Calculated properties

crystal, system, method, remark, quadrupole coupling C_Q of ¹⁷O [MHz]
amorphous InGaZnO₄, "O atom (bonded to 2 Ga and 1 Zn; 1.90 Å from the defect) at interstitial H (charge -1; as a hydroxyl; nearest metals Ga at 2.3 Å, Ga at 2.4 Å, Ga at 2.7 Å, Zn at 2.7 Å and Zn at 2.7 Å)", LAK on r²SCAN geometries, "such values missed their lab check; a learned potential made the glass; the structure isn't a minimum in HSE06; it may ionize in a larger cell; metals trap two of the electrons, and in HSE06 such forms are almost never as stable as charge +1; includes a lasting rearrangement of the glass; the sign means little, as η is near 1", 4.74